Computed values

HfSn3S6Se2, 2D form by SCAN → EA 5.79 eV
ReCoP (Pnma) by PW91 → near-Fermi-level density of states (DOS, window half-width ≈ 0.4 eV) 0.790 states/eV per atom